{"compound": "MnP-type WP", "space_group": "Pnma", "system": "(001) surface, 9.3 Å film", "method": "GGA-PBEsol", "work function [eV]": 4.89}
{"compound": "Ru2Al3", "system": "(001)-oriented film, ~7 Å thick, outermost Al replaced by Ge", "method": "GGA-PBEsol", "work function [eV]": 4.49}
{"compound": "W3MoSi8", "space_group": "Immm", "system": "(010) surface, thickness t = 3.9 Å", "method": "GGA-PBE", "work function [eV]": 4.49}
{"compound": "TaWMo", "system": "(100)-oriented film, thickness: approx. 8 Å, indexing: ordered cell, substitution: Re for outermost Mo", "method": "r²SCAN", "work function [eV]": 4.11}
{"compound": "Y2AlSi2", "space_group": "Immm", "system": "(100) surface, thickness t = 6.1 Å", "method": "GGA-PBEsol", "work function [eV]": 3.66}
{"compound": "CuTiSn", "space_group": "P63mc", "system": "(10-10) surface, thickness t = 7.7 Å", "method": "GGA-PBE", "work function [eV]": 4.49}
{"compound": "orthorhombic NiGe", "space_group": "Pnma", "system": "(001) surface, 8.8 Å film", "method": "GGA-PBE", "work function [eV]": 4.49}
{"compound": "Ru2Rh", "space_group": "C2/c", "system": "(001) surface, thickness t = 8.5 Å", "method": "GGA-PBE", "work function [eV]": 5.21}
{"compound": "rutile MoO2", "space_group": "P42/mnm", "system": "(001) surface, 6.7 Å film", "method": "GGA-PBEsol", "work function [eV]": 4.06, "expt.": "MoO2 (P21/c): work function 5.9 eV (photoemission spectroscopy)"}
{"compound": "TaN", "space_group": "P63/mmc", "system": "(10-10) surface, thickness t = 5.1 Å", "method": "LDA", "work function [eV]": 4.75, "expt.": "TaN (phase not stated): work function 4.3 eV (film, approximate, gate metal)"}
{"compound": "TiSe2", "system": "bismuth replacing titanium in a sheet, dopant: Bi, 25%", "method": "GGA-PBEsol", "work function [eV]": 5.65}
{"compound": "HfTiN2", "space_group": "P-6m2", "system": "(11-20) surface, thickness t = 9.2 Å", "method": "GGA-PBEsol", "work function [eV]": 3.31}
{"compound": "WMoSi4", "space_group": "Cmmm", "system": "(100) surface, thickness t = 6.7 Å", "method": "r²SCAN", "work function [eV]": 4.24}
{"compound": "FeCoB2", "space_group": "Pmn21", "system": "(100) surface, thickness t = 6.0 Å", "method": "GGA-PBE", "work function [eV]": 5.00}
{"compound": "WN", "space_group": "P63mc", "system": "(10-10) surface, thickness t = 5.0 Å", "method": "GGA-PBE", "work function [eV]": 4.86, "expt.": "WN (phase not stated): work function 5 eV"}
{"compound": "VPt3Se8", "space_group": "P-3m1", "system": "2D sheet, 1L", "method": "LDA", "work function [eV]": 5.50}
{"compound": "GeBiSbTe4", "space_group": "R3m", "system": "sheet, 2 layers", "method": "LDA", "remark": "doubtful", "work function [eV]": 5.37}
{"compound": "FeBC", "space_group": "P63mc", "system": "(10-10) surface, thickness t = 9.4 Å", "method": "GGA-PBE", "remark": "doubtful: the cells may differ in a second way, such as a distortion that only some of them made, so their differences needn't come from the stated change", "work function [eV]": 4.19}
{"compound": "Hf3ZrN4", "space_group": "Imm2", "system": "(100) surface, thickness t = 6.2 Å", "method": "r²SCAN", "work function [eV]": 4.05}
{"compound": "delta1-MoN", "system": "(11-20) surface, thickness t = 4.3 Å", "method": "GGA-PBE", "work function [eV]": 4.09, "expt.": "MoN (phase not stated): work function 5.33 eV (capacitor top electrode material)"}
{"compound": "ZrMoN2", "space_group": "P-6m2", "system": "(11-20) surface, thickness t = 6.0 Å", "method": "GGA-PBE", "work function [eV]": 3.58}
{"compound": "TaNbSe8", "space_group": "P422", "system": "(100) surface, thickness t = 5.9 Å", "method": "r²SCAN", "work function [eV]": 4.45}
{"compound": "ZrPtGe2", "space_group": "Pmn21", "system": "(100) surface, thickness t = 8.1 Å", "method": "GGA-PBEsol", "work function [eV]": 4.20}
{"compound": "B20 CoGe", "system": "(001) surface, thickness t = 9.3 Å", "method": "GGA-PBE", "work function [eV]": 4.48}